Li3MnO4 (space group #31) (for T = 600 K) was studied in r²SCAN+U, where its median free path (heat carriers) equals 18 nm, its median speed (heat carriers) equals 3.3 km/s and its median lifetime (heat carriers) equals 5.3 ps.
CdO (space group #186) (for T = 300 K) was studied in r2SCAN, where its median free path (heat carriers) equals 26 nm, its median speed (heat carriers) equals 1.7 km/s and its median lifetime (heat carriers) equals 14 ps.
Conduction electrons in AgGa2AsSe2 (space group #119) was studied in HSE06+SOC, where its Seebeck coefficient at 300 K (doping 1e+18 per cm³) equals -206 μV/K and its Seebeck coefficient at 300 K (doping 1e+19 per cm³) equals -69 μV/K.
Within r2SCAN, CaC2 (space group Immm) (remark: has imaginary modes) is found to have a most imaginary phonon frequency of -39 cm-1 and a highest phonon frequency of 1935 cm-1.
Within r2SCAN, LaZrO2N (space group Pnma) is found to have a highest polar longitudinal frequency of 710 cm-1.
Cd5SeS4 (space group #160) was studied in r²SCAN+rVV10, where its mean phonon frequency (Cd) equals 99 cm-1, its mean phonon frequency (Se) equals 154 cm-1 and its mean phonon frequency (S) equals 248 cm-1.
Within r²SCAN and r²SCAN+rVV10, YBiOSe2 (space group #129) is found to have an electronic permittivity of 14.8, an ionic permittivity of 79.8, a refractive index of 3.84, a birefringence of 1.535, a reflectance below the gap of 0.344 and an electronic polarisability of 22.9 Å³ per formula unit.
Within r2SCAN, Sr2GaIrO6 (space group #12) (remark: has imaginary modes; may be too low, without LO-TO splitting) is found to have a highest phonon frequency of 800 cm-1.